| formula | space group | functional | remark | upper limit of the phonon spectrum [cm⁻¹] |
|---|---|---|---|---|
| Ca2AuN | Cmcm | r2SCAN | may be too low, without LO-TO splitting | 481 |